Simulation summary

rhombohedral GeSiO₃ (R3̄) by r2SCAN meta-GGA → density 3.916 g/cm³, mean distance to the nearest neighbour 1.810 Å, lattice constant a 4.619 Å, mean distance from the Ge site to its 3 nearest neighbours 1.965 Å
tetragonal Li₂Pd₃Zn (P4/mmm) by r2SCAN meta-GGA → density 8.300 g/cm³, mean distance to the nearest neighbour 2.576 Å, lattice constant a 2.988 Å, lattice constant c 8.931 Å, mean distance from the Li site to its 14 nearest neighbours 2.749 Å
cubic Sc₃Pb (Pm3̄m) by r2SCAN meta-GGA → density 6.014 g/cm³, mean distance to the nearest neighbour 3.220 Å, lattice constant a 4.554 Å, mean distance from the Sc site to its 12 nearest neighbours 3.220 Å
monoclinic Sn₅SiC₆ (Cm) by DFT (PBEsol) → density 6.322 g/cm³, mean distance to the nearest neighbour 1.863 Å, lattice constant a 6.260 Å, lattice constant b 10.10 Å, lattice constant c 6.258 Å, β of the conventional cell 112.9 °
rhombohedral Sc₂SeTe₂ (R3̄m) by rVV10 → density 5.022 g/cm³, mean distance to the nearest neighbour 2.856 Å, lattice constant a 4.033 Å, lattice constant c 29.86 Å, mean distance from the Sc site to its 6 nearest neighbours 2.870 Å
tetragonal K₂NbO₃F (I4mm) by r2SCAN meta-GGA → density 3.685 g/cm³, mean distance to the nearest neighbour 2.182 Å, lattice constant a 3.957 Å, lattice constant c 13.70 Å, mean distance from the K site to its 9 nearest neighbours 2.829 Å
tetragonal Zr₈AlGa (P4/m) by r2SCAN meta-GGA → density 6.385 g/cm³, mean distance to the nearest neighbour 3.017 Å, lattice constant a 7.075 Å, lattice constant c 4.295 Å, mean distance from the Ga site to its 12 nearest neighbours 3.115 Å
MgNb2Rh3 (P4/mmm) by r2SCAN meta-GGA → density 9.295 g/cm³, mean distance to the nearest neighbour 2.721 Å, lattice constant a 2.951 Å, lattice constant c 10.64 Å, mean distance from the Nb site to its 8 nearest neighbours 2.752 Å
triclinic As₄O₂Se₃S (P1) by r²SCAN+D3(BJ) → density 4.584 g/cm³, mean distance to the nearest neighbour 2.135 Å, lattice constant a 4.339 Å, lattice constant b 5.564 Å, lattice constant c 9.185 Å, mean distance from S to its 2 nearest neighbours 2.299 Å
cubic Sc₂ZnGa (Fm3̄m) by r2SCAN meta-GGA → density 5.057 g/cm³, mean distance to the nearest neighbour 2.884 Å, lattice constant a 6.661 Å, mean distance from the Ga site to its 8 nearest neighbours 2.884 Å
monoclinic Mn₂Fe₂PdCo (P2/m) by r2SCAN meta-GGA → density 8.037 g/cm³, mean distance to the nearest neighbour 2.586 Å, lattice constant a 4.691 Å, lattice constant b 2.685 Å, lattice constant c 6.349 Å, β of the conventional cell 90.68 °
orthorhombic La₂Zn₃InAl₄ (Amm2) by DFT (PBEsol) → density 5.710 g/cm³, mean distance to the nearest neighbour 2.670 Å, lattice constant a 6.106 Å, lattice constant b 6.101 Å, lattice constant c 10.88 Å, mean distance from the Zn site to its 5 nearest neighbours 2.552 Å
orthorhombic PbSnSeS (Pmm2) by r2SCAN meta-GGA → density 6.618 g/cm³, mean distance to the nearest neighbour 2.875 Å, lattice constant a 4.211 Å, lattice constant b 6.021 Å, lattice constant c 8.649 Å, mean distance from S to its 6 nearest neighbours 2.991 Å
rhombohedral RbK₂ScBr₆ (R3) by r2SCAN meta-GGA → density 3.019 g/cm³, mean distance to the nearest neighbour 2.855 Å, lattice constant a 7.998 Å, lattice constant c 20.50 Å, mean distance from the Sc site to its 6 nearest neighbours 2.669 Å
Sc2HfNbGe2 (P-4m2) by r2SCAN meta-GGA → density 7.101 g/cm³, mean distance to the nearest neighbour 2.831 Å, lattice constant a 3.991 Å, lattice constant c 7.437 Å, mean distance from the Hf site to its 8 nearest neighbours 2.831 Å
orthorhombic RhCu₂ (Immm) by DFT (PBEsol) → density 10.43 g/cm³, mean distance to the nearest neighbour 2.568 Å, lattice constant a 2.585 Å, lattice constant b 3.618 Å, lattice constant c 7.833 Å, mean distance from the Rh site to its 12 nearest neighbours 2.588 Å
triclinic La₂YMoO₆ (P1) by r2SCAN meta-GGA (remark: not the ground state) → density 5.958 g/cm³, mean distance to the nearest neighbour 2.201 Å, lattice constant a 6.776 Å, lattice constant b 6.784 Å, lattice constant c 6.817 Å, mean distance from Y to its 6 nearest neighbours 2.305 Å
NaYS2 (R-3m) by r2SCAN meta-GGA → density 3.236 g/cm³, mean distance to the nearest neighbour 2.789 Å, lattice constant a 3.973 Å, lattice constant c 19.82 Å, mean distance from the Na site to its 6 nearest neighbours 2.910 Å; vs observed: a = 3.968, c = 19.89 Å (α-NaFeO2 type, X-ray diffraction)
trigonal CaLaZn₃In (P3m1) by DFT (PBEsol) → density 5.908 g/cm³, mean distance to the nearest neighbour 2.836 Å, lattice constant a 4.597 Å, lattice constant c 7.525 Å, mean distance from the Ca site to its 14 nearest neighbours 3.330 Å
orthorhombic Sc₂GaN₃ (Pmmm) by DFT (PBEsol) → density 5.216 g/cm³, mean distance to the nearest neighbour 2.181 Å, lattice constant a 3.113 Å, lattice constant b 4.443 Å, lattice constant c 9.285 Å, mean distance from the Ga site to its 6 nearest neighbours 2.192 Å
RbZnAs (P63/mmc) by HSE06 hybrid DFT → density 4.322 g/cm³, mean distance to the nearest neighbour 2.872 Å, lattice constant a 4.262 Å, lattice constant c 11.03 Å, mean distance from the Rb site to its 12 nearest neighbours 3.696 Å
cubic Li₂PtSn (F4̄3m) by r2SCAN meta-GGA → density 8.684 g/cm³, mean distance to the nearest neighbour 2.730 Å, lattice constant a 6.305 Å, mean distance from the Pt site to its 8 nearest neighbours 2.730 Å
cubic W₃Zn (Pm3̄n) by DFT (PBEsol) → density 17.07 g/cm³, mean distance to the nearest neighbour 2.539 Å, lattice constant a 4.933 Å, mean distance from the W site to its 14 nearest neighbours 2.866 Å
rhombohedral CuGePAs (R3m) by r2SCAN meta-GGA → density 5.052 g/cm³, mean distance to the nearest neighbour 2.313 Å, lattice constant a 3.774 Å, lattice constant c 19.35 Å, mean distance from the Cu site to its 4 nearest neighbours 2.304 Å